DFT results

Formula, Case, Functional, Mean r(Ga–C) [Å], Shortest intermolecular H···H distance [Å], Closest intermolecular C···H contact [Å], Shortest intermolecular C···C distance [Å]
solid Ga(CNtBu)(tBu)3, "molecular crystal, space group P21/c, 8 formula units per primitive cell", rev-vdW-DF2, 2.068, 2.18, 2.84, 3.69